{"formula": "U3Si2C2", "sg": "I4/mmm, tetragonal", "xc": "PBEsol", "lowest Γ-point phonon frequency excluding acoustic modes (imaginary reported as negative) [cm⁻¹]": 76.62}
{"formula": "NiSiP2", "sg": "Ima2", "xc": "PBEsol+DMFT", "long-time d-shell moment in the paramagnet (maximum over sites) [μ_B]": 0.112, "largest equal-time local magnetic moment of any d shell [μ_B]": 1.032, "quasiparticle mass renormalisation": 1.215}
{"formula": "InCoI3", "sg": "C2/m", "case": "on the lattice of InMnI3", "xc": "HSE06", "maximum local spin moment [μ_B]": 2.580}
{"formula": "HfSi5N8", "sg": "F-43m, cubic", "xc": "SevenNet-0+D3(BJ) (machine-learned potential)", "Voigt–Reuss–Hill shear modulus [GPa]": 105.0, "Hill-averaged Young's modulus [GPa]": 283.7, "elastic modulus C11 [GPa]": 405.4, "elastic modulus C12 [GPa]": 274.8, "elastic modulus C44 [GPa]": 144.3, "Poisson's ratio (Voigt–Reuss–Hill average)": 0.351}